PbRu2SnO6 (space group P4/mmm) was studied in LDA (remark: doubtful: the cell isn't fully relaxed), where its net spin moment equals 0.11 μ_B/atom. Within PBE+D3(BJ), TiF<sub>2</sub>Br<sub>2</sub> (space group Cmmm) (under biaxial strain of +2% in the (010) plane, other dimensions fixed) is found to have an average nearest-neighbour interatomic distance of 2.155 Å, a min. Br–1NN distance of 2.398 Å and a distance from bromine to the furthest atom in its first coordination sphere of 2.398 Å. CdZnS<sub>2</sub> (space group P-4m2) was studied in PBE, where its length of lattice vector a equals 4.000 Å, its c-axis lattice parameter equals 5.746 Å, its mass density equals 4.370 g/cc, its average nearest-neighbour interatomic distance equals 2.422 Å, its min. Zn–1NN distance equals 2.380 Å and its distance from zinc to the furthest atom in its first coordination sphere equals 2.380 Å. Within PBE+D3(BJ), BiTaS<sub>2</sub>Se<sub>2</sub> (space group Cm) (uniaxially strained by -1.5% along [010]) is found to have a distance from sulfur to the furthest atom in its first coordination sphere of 2.812 Å and a strain averaged over the two transverse directions of 0.382 %.